Calculated properties

| Compound | Space group | Case | Theory | Remark | Result |
|---|---|---|---|---|---|
| Os | P63/mmc | Re on Os's site at the I2 stacking fault on (0001) | r2SCAN | - | Bader charge of Re (on the site nearest the fault plane) 0.47 e; distance from Re to its nearest atom (on the site nearest the fault plane) 2.675 Å; Bader charge of Re (far from the fault) 0.50 e; distance from Re to its nearest atom (far from the fault) 2.673 Å; relaxation volume (far from the fault) 0.6 Å³ |
| wurtzite AlN | P63mc | Li on Al's site next to S on N's site, charge +2, spin 3/2, about C3v symmetry, nucleus: Li with 4 N at 2.05 to 2.19 Å, 1 S at 2.30 Å and 3 Al at 2.58 Å, part of the defect, 2.05 Å from the atom with the most spin | r²SCAN on HSE06 geometries | the ground state is unsure | isotropic ⁷Li hyperfine coupling a 4.44 MHz; axial ⁷Li hyperfine coupling b (A∥ = a + 2b) -1.71 MHz; quadrupole coupling eQVzz/h of ⁷Li 0.02 MHz; net spin on the atom (in its Voronoi cell) 0.092 electrons |
| beta-gallium sesquioxide | - | Fe_Ga defect, octahedrally coordinated Ga site, +1 charge state, spin with 2 unpaired electrons, without carrier scattering, 1e20 cm⁻³ defects, averaged over crystal directions | r²SCAN + T-matrix and Boltzmann transport | this method missed its lab check on dopants that give free carriers; the defect's scattering is probably a little low; leaves out scattering by the defect's spin or reorientation; the change in the bonds probably reaches beyond the atoms calculated | lattice thermal conductivity at 300 K (free paths limited by boundaries to 20 nm) 5.82 W/(m K); lattice thermal conductivity at 300 K (free paths limited by boundaries to 100 nm) 9.56 W/(m K); lattice thermal conductivity at 300 K (free paths limited by boundaries to 1000 nm) 14.6 W/(m K) |
| α-cristobalite SiO2(101) with 4.9 single silanols per nm² | - | reaction O-VO(OiPr)2* + H2O + H2O → O-VO(OH)(OiPr)* + iPrOH + H2O (co-reactant's ligand exchange; following O-H* + VO(OiPr)3 → O-VO(OiPr)2* + iPrOH; the grafted V is bonded to one O of the surface), 1.63 nm² cell | r²SCAN+rVV10 | - | lower bound on the transition state's imaginary frequency 306 cm-1 |
| hafnium zirconate | Pc | C_O–W_Hf complex, polar orthorhombic phase, Hf and Zr in alternate (001) planes, charge -2, at a 4-fold site of O, C1 symmetry, local vibrational mode: the only one, mainly a stretch of W-C | RPBE at r²SCAN's lattice | its lab check passed, but had no case like this | harmonic wavenumber 916 cm-1 |
| hydroxylated monoclinic HfO2(001), with 7.6 bridging OH per nm² | - | reaction O-H* + MgCp2 → O-Mg(C5H5)* + CpH (first ligand exchange), 1.06 nm² cell | r²SCAN+rVV10 | - | zero-point correction to the activation barrier (from the adsorbed state) -0.12 eV; zero-point correction to the transition-state energy (relative to the separated reactants) -0.12 eV; zero-point correction to the adsorption energy before reaction 0.00 eV; zero-point correction to the reaction energy (from the separated reactants to the separated products) -0.03 eV |
| the reaction CH3CNCH(CH2)CH2* → CH2CH(CH2)N* + CH3C* on Al-terminated NiAl(100) | - | - | harmonic transition-state theory on RPBE//rev-vdW-DF2 | - | log10 of the forward rate constant in s⁻¹ (200 °C) 6.1; log10 of the forward rate constant in s⁻¹ (300 °C) 7.2; log10 of the forward rate constant in s⁻¹ (400 °C) 8.0; log10 of the backward rate constant in s⁻¹ (300 °C, per site at unit coverages) -0.3 |
| gallium monoarsenide | - | Rh_Ga defect, μ_tot(q = 0) = 2 μB, μ_tot(q = -1) = 3 μB | HSE06 | the spin is unsure; such values missed their lab check | emission width at 0 K (electron capture at charge 0) 0.12 eV |
| h-BN-like ZnO with 8.33% Cd substitution on the cation sublattice, layers constrained to be planar | - | on a wurtzite-phase (0001) template at 0% epitaxial strain, single quasirandom Zn44Cd4O48 supercell | r²SCAN+rVV10 | - | effective coordination number of Zn 3.2; mean bond length of Zn 1.893 Å; effective coordination number of Cd 4.0; mean bond length of Cd 2.136 Å; effective coordination number of O 3.2; mean bond length of O 1.903 Å |
| Al,Ta co-doped antipolar orthorhombic Pbca HfO2 with 6.25% Al and 6.25% Ta on the cation sites | - | coherent with the (001) plane of the polar phase at -2% biaxial strain, in its own most stable orientation, one SQS supercell (Hf28Al2Ta2O64) | r²SCAN+rVV10 | not checked against measurements | energy relative to the polar Pca21 film -17.8 meV per formula unit |
| loss of one H atom from adsorbed CH3CCH2 to the Si/Ti-terminated Ti5Si3(0001) surface, leaving CH3CCH* and H* | - | - | RPBE//rev-vdW-DF2 | the program warned about an electronic state; no saddle, as the path falls straight to the products; the top lies below the separated reactants or products | energy of the proposed path's top above the adsorbed reactant -0.02 eV |
| zinc monoxide | - | As_Zn defect, μ_tot(q = +2) = 1 μB, μ_tot(q = +1) = 0 μB | HISS | one charge is never the lowest (negative U); such values missed their lab check | vertical emission energy if radiative (electron capture at charge +2) 0.14 eV; vertical photoionization energy (electron release from charge +1) 3.36 eV; vertical emission energy if radiative (hole capture at charge +1) 0.10 eV; vertical photoionization energy (hole release from charge +2) 3.32 eV |
| the aqueous oxidation of the Si-H bond of Si(SiH3)(OH)2-H (a cluster model of silicon) by H2O2 with HCl | - | 3 further explicit waters, etchant at 1 mol/L, its parts already together, multistep oxidation | PBE0-D3(BJ)/SMD//B3LYP-D4 | this method missed its lab check | Gibbs energy of the reactant complex relative to the separated reactants (25 °C) 4.2 kJ/mol; Gibbs energy of the first transition state relative to the separated reactants (Si-O forms and 2 H transfers, 25 °C) 59.6 kJ/mol; Gibbs energy of the intermediate relative to the separated reactants (adduct, 25 °C) 43.6 kJ/mol; Gibbs energy of the second transition state relative to the separated reactants (H-O forms, Si-H breaks, O-O breaks and 2 H transfers, 25 °C) 93.3 kJ/mol; Gibbs energy of the product complex relative to the separated reactants (25 °C) -448.6 kJ/mol |
| reaction Cu(acac)2* + H* → Cu(acac)* + Hacac* on Al-terminated θ-CuAl2(001) | - | Hacac: acetylacetone (enol), acac: acetylacetonate | harmonic transition-state theory on r²SCAN+rVV10//rev-vdW-DF2 | the same calculation in rev-vdW-DF2 missed its lab check on barriers; the surface itself rearranges | log10 of the forward rate constant in s⁻¹ (200 °C, per site at unit coverages) -9.4; log10 of the forward rate constant in s⁻¹ (300 °C, per site at unit coverages) -5.3; log10 of the forward rate constant in s⁻¹ (400 °C, per site at unit coverages) -2.4 |
| dissociation of adsorbed H2O2 into 2 adsorbed OH on Ir(111) with 7.8 preadsorbed CO per nm² | - | surface cell area 1.03 nm² | harmonic transition-state theory on RPBE//rev-vdW-DF2 | the layer rearranges into a higher form than its reference, and a lower one may exist; any barrier to entering the layer is left out | log10 of the reaction probability per collision from the gas (300 °C, if the layer doesn't block it) -9.9 |
| a-In-Zn-O (cation ratio In:Zn = 2:1) | - | In atom (bonded to 6 O; 3.41 Å from the defect) at an O vacancy (charge 0; the missing O was bonded to 3 In and 1 Zn; nearest metals In at 2.0 Å, In at 2.1 Å, In at 2.5 Å, Zn at 2.8 Å and In at 3.0 Å) | LAK on r²SCAN geometries | such values missed their lab check, which had only other elements; a learned potential made the glass; it may ionize in a larger cell | quadrupole coupling C_Q of ¹¹⁵In -159 MHz |
| gallium mononitride | - | Cd_Ga defect, charge 0, spin 1/2, about Cs symmetry, nucleus: Ga with 4 N at 1.92 to 1.96 Å, 5.17 Å from the atom with the most spin, mean of 2 alike | PBEsol on HSE06 geometries | the isotropic part lacks core polarization | isotropic ⁶⁹Ga hyperfine coupling a -11.6 MHz; axial ⁶⁹Ga hyperfine coupling b (A∥ = a + 2b) 2.56 MHz |
| Co(CO)3(NO)/Si2Cl6/H2 thermal ALD of CoSi2 (dosed in that order) on Co/Si-terminated CoSi2(110) | - | doses: 10 Pa for 2 s then 100 Pa for 10 s then 100 Pa for 10 s, with 5 s purges | a mean-field microkinetic model on optB88-vdW//rev-vdW-DF2 (worse than guessing on published processes) | this model missed its lab check; the model has no sink for the precursor's carbon, so any that stays limits growth; saturation is unsure, as dense layers rebuild the surface; no growth of CoSi2, with solid Si3N4 favoured; that may be false, as this functional puts deposition too far uphill | net Co growth per cycle (100 °C) 0.00 atoms/nm²; net Si growth per cycle (100 °C) 0.00 atoms/nm²; net Co growth per cycle (300 °C) 0.00 atoms/nm²; net Si growth per cycle (300 °C) 0.00 atoms/nm² |
| gas-phase ligand exchange Al(C2H5)2(CH3) + Al(CH3)3 → 2 Al(C2H5)(CH3)2 | - | - | ωB97M-V//ωB97X-D3(BJ) | not checked against measurements; no saddle was found, and the real rate may be far lower | log10 of an upper bound on the reaction probability per collision (100 °C, high-pressure limit) -0.1; log10 of an upper bound on the reaction probability per collision (200 °C, high-pressure limit) -0.1; log10 of an upper bound on the reaction probability per collision (300 °C, high-pressure limit) -0.1; log10 of an upper bound on the reaction probability per collision (400 °C, high-pressure limit) -0.1 |
| a-InGaZnO (In:Ga:Zn = 1:3:6) | - | Zn atom (bonded to 4 O; 3.82 Å from the defect) at interstitial H (charge -1; as a hydroxyl; nearest metals Ga at 2.3 Å, Zn at 2.3 Å, Zn at 2.6 Å, Zn at 2.7 Å and Zn at 2.8 Å) | HSE06 on r²SCAN geometries | such values missed their lab check; a learned potential made the glass; metals trap two of the electrons, and in HSE06 such forms are almost never as stable as charge +1 | quadrupole coupling C_Q of ⁶⁷Zn -19.6 MHz |
| bare m-ZrO2(-111) surface | - | surface Zr atom (bonded to 6 O, and to O of the adsorbate; 1.1 Å below the adsorbate-free surface's top heavy atom) beside intact adsorbed SiMe3(OMe), areal coverage of 0.75 per square nanometer | PBEsol ΔSCF on r²SCAN+rVV10 geometries | its lab check passed, but had no case like this; its calibration, in a metal, may not carry over; at best metastable, as a reacted form is lower; less sure for a transition metal in a compound | core-level Zr 3d5/2 binding energy (from the vacuum level of the adsorbate-free surface, calibrated to one measured line) 186.68 eV |
| H-terminated Ge(001)-(2×1) except at the reaction site | - | reaction SiH3Cl(g) → SiH3* + Cl* (dissociative adsorption; SiH3 goes to the Ge atom and Cl to the Sn atom) at neighbouring atoms of two dimers in one row (bare Ge and bare Sn), 2.56 nm² surface cell | r²SCAN+rVV10 | - | zero-point correction to the activation barrier (from the adsorbed state) -0.03 eV; zero-point correction to the transition-state energy (relative to the separated reactants) 0.00 eV; zero-point correction to the adsorption energy before reaction 0.03 eV; zero-point correction to the reaction energy (from the separated reactants to the product) 0.01 eV |
| amorphous In-Ga oxide (In:Ga = 1:2) | - | O atom (bonded to 1 In and 2 Ga; 2.85 Å from the defect) at an O vacancy (charge 0; the missing O was bonded to 2 In and 1 Ga; nearest metals In at 1.6 Å, Ga at 1.8 Å, In at 2.7 Å, Ga at 3.0 Å and Ga at 3.3 Å) | LAK on r²SCAN geometries | such values missed their lab check; a learned potential made the glass | quadrupole coupling C_Q of ¹⁷O 5.50 MHz |
| Ru2Al3 | I4/mmm | free-standing 1.09 nm diameter [110] nanowire, 30 atoms per repeat, as Al18Ru12 | r2SCAN | magnetic here, unlike the bulk, perhaps spuriously; functionals differ widely on its moments; its moments gain little, and may vanish with more k-points | largest atomic magnetic moment 0.25 μB; lowest atomic magnetic moment (negative if opposed to the largest) -0.18 μB; net sum of the atomic magnetic moments (per 30-atom cell) 0.20 μB |
| reaction Ru(CH2CHCHCH2)(PhEt)* → Ru(CH2CHCHCH2)* + PhEt* on Ru(10-15) precovered with 5.9 CO per nm² | - | 1.69 nm² cell, PhEt: ethylbenzene | RPBE//rev-vdW-DF2 | an adsorbed state may be short-lived; the saddle is mainly another motion than the bond's breaking | activation barrier from the adsorbed reactant 0.06 eV |
| reaction Sc(MeCp)3(g) + SiH2Cl2(g) → ScSi(s) + 3 cyclo[C(CH2)CHCHCHCH](g) + 3/2 H2(g) + 2 HCl(g) | - | - | ωB97M(2) with measured sublimation enthalpies and rev-vdW-DF2's formation energy of the solid | the same calculation in ωB97M-V missed its lab check | reaction enthalpy at 298 K 7.00 eV |
| single B atom inserted into amorphous Ta4N5 | - | in one cell, at the most stable site, with nearby atoms N 1.46, Ta 2.15, Ta 2.22, Ta 2.29, Ta 2.30 Å away, without zero-point energy | RPBE on rescaled r²SCAN geometries | not checked against measurements; a learned potential made the glass | solution energy at the most stable site (per atom, from α-rhombohedral B) -0.57 eV |
| glassy InGaZnO4 | - | O atom (bonded to 2 In, 1 Ga and 1 Zn; 2.94 Å from the defect) at an O vacancy with one H 2.3 Å away (charge -1; as H on metal; the missing O was bonded to 3 In and 1 Ga; the metals nearest to the vacant site are In at 1.9 Å, In at 1.9 Å, Ga at 2.1 Å, In at 2.6 Å and Ga at 3.6 Å) | LAK on r²SCAN geometries | such values missed their lab check; a learned potential made the glass; it may ionize in a larger cell; metals trap two of the electrons, and in HSE06 such forms are almost never as stable as charge +1 | quadrupole coupling C_Q of ¹⁷O 3.48 MHz |
| amorphous In-Ga-Zn oxide (In:Ga:Zn = 5:1:6) | - | O atom (bonded to 3 In and 1 Zn; 3.97 Å from the defect) at interstitial H (charge +1; as a hydroxyl; nearest metals In at 2.5 Å, In at 2.6 Å, In at 2.7 Å, Ga at 2.7 Å and Zn at 3.0 Å) | r2SCAN | not checked against measurements; a learned potential made the glass; without the cell's charged background, about 0.2 eV higher per unit of positive charge; with the core hole its sign may differ | initial-state O 1s binding-energy shift (relative to its element's mean in the defect-free film) 0.29 eV; initial-state O 1s binding-energy shift (relative to the same atom without the defect) -0.01 eV |
| aluminium antimonide | - | Cl_Sb defect, neutral charge state, relaxed off-site Cl, interstitial-vacancy-like configuration | PBEsol (partly with r²SCAN force constants) + T-matrix | not checked against measurements; rough, as a distortion around the defect is nearly unstable | lowest resonant phonon-scattering frequency (sharp or broad, from the scattering phase shifts) 2.8 THz |
| gas-phase formation of IrI(CO)3 and HCl from IrCl(CO)3 and HI by protonolysis | - | - | r²SCAN-D4//ωB97X-D3(BJ) | the same calculation in ωB97M-V missed its lab check on transition metals' reaction enthalpies | reaction enthalpy at 298 K -32.8 kJ/mol |
| SiH3CH3 adsorbed on Ni/Si-terminated NiSi(111) precovered with 1.9 (EtCp) per nm² | - | 1.54 nm² cell | r²SCAN+rVV10//rev-vdW-DF2 | the same calculation in rev-vdW-DF2 missed its lab check on clean surfaces; the clean surface's cell may differ in width; it binds differently on the clean surface | change in adsorption energy from the clean surface (positive if weaker) 0.00 eV |